First-principles data

formula; space group; case; method; remark; result
Y3TiO; Pm-3m, cubic; -; LAK; -; E_form -1.17 eV/atom
CrB-type YGe; -; under biaxial strain of +1.6% in the (001) plane; PET-OMAD-S (machine-learned potential); without LO-TO splitting; highest-frequency Γ mode without LO–TO splitting 204 1/cm
SrCaPd2Si2; P4mm, tetragonal; -; PBEsol; without LO-TO splitting; highest-frequency Γ mode without LO–TO splitting 278 1/cm
ZrTi4VN6; P3m1, trigonal; -; HSE06; -; atomic volume 9.6 Å³/atom
Ga3BP3As; Amm2, orthorhombic; -; HSE12s+SOC; -; calculated minimum direct energy gap 1.651 eV
Pt2AuAl; P4/mmm; -; EAM (force field); -; "C44 56.82 GPa; Hill-averaged Poisson ratio 0.398; polycrystalline longitudinal sound velocity 4.035 km/s; aggregate shear-wave velocity VS 1.660 km/s; ΘD (elastic) 224.1 K"
LaPt4Zn2; I4/mmm, tetragonal; -; PET-OMat-S (machine-learned potential); -; "polycrystalline shear modulus in the Voigt-Reuss-Hill approximation 30.23 GPa; E_Hill 84.45 GPa; C11 183.9 GPa; C12 135.1 GPa; C13 93.73 GPa; C33 214.3 GPa"
MgNi2Ga; P4/mmm, tetragonal; -; SevenNet-l3i5 (machine-learned potential); without LO-TO splitting; highest-frequency Γ mode without LO–TO splitting 330 1/cm
Cu5Al; F-43m, cubic; -; LDA; -; E_form 0.00 eV/atom
Pb3Te4; R-3m, rhombohedral; -; N12; -; mean density of states in a window of roughly ±0.2 eV centred on EF 0.697 states/eV per atom
BaIr2BP; I4mm; -; PBEsol; -; "resistivity–mean free path product in the basal plane 33.86 10⁻¹⁶ Ω m²; ρλ along the c-axis 26.08 10⁻¹⁶ Ω m²; Hill-averaged Poisson ratio 0.243; polycrystalline longitudinal sound velocity 4.398 km/s; aggregate shear-wave velocity VS 2.562 km/s; ΘD (elastic) 321.9 K"
HfZr3Cl8; R3m; -; r2SCAN+rVV10; doubtful: it includes the strain energy of another functional's geometry; E_form -1.98 eV/atom
TaSb2N3; P4/mmm, tetragonal; -; PBEsol; -; "ρ 9.037 g/cm3; ⟨dNN⟩ 2.154 angstrom; a 4.308 angstrom; length of lattice vector c 4.620 angstrom; ⟨dNN⟩ (Sb site, 4-fold coordination) 2.232 angstrom"
RbCdP; P4/nmm, tetragonal; keeping the KCdP lattice; HSE06; -; calculated minimum direct energy gap 1.260 eV
CdLaLuSiO6; R3, rhombohedral; -; r2SCAN+D4; -; mh* (harmonic average over directions) 2.345 mₑ
Ba2Al2Se5; P-3m1, trigonal; -; LDA; doubtful; mh* (harmonic average over directions) 0.708 mₑ
Rh2PtAl3; P4/mmm, tetragonal; -; optB88-vdW; -; mean density of states in a window of roughly ±0.4 eV centred on EF 0.434 states/eV per atom
Au4Si; I-42m, tetragonal; -4.5% strain applied along the [110] axis; r2SCAN+D3(BJ); -; calculated bandgap 0.00 eV
FrCsAt2; P4/mmm, tetragonal; under biaxial strain of -1.6% in the (001) plane; optB86b-vdW; -; calculated minimum direct energy gap 2.849 eV
S; Cmme, orthorhombic; 0.5 GPa; HSE06+D3; -; lowest zone-centre optic mode frequency (negative when imaginary) 37.16 1/cm
AgHg2GaSe2S2; Cm; -; GW (G₀W₀@r2SCAN); -; calculated minimum direct energy gap 0.581 eV
ZnGeIn4O8; R3m, rhombohedral; -; HISS; -; calculated bandgap 1.09 eV
CaAl2Te4; P4/nbm, tetragonal; +1% (001) biaxial strain, out-of-plane dimension fixed; HSE06; -; calculated minimum direct energy gap 2.041 eV
SrSnS2; Pm, monoclinic; keeping the SrGeS2 lattice; r2SCAN; -; calculated minimum direct energy gap 0.807 eV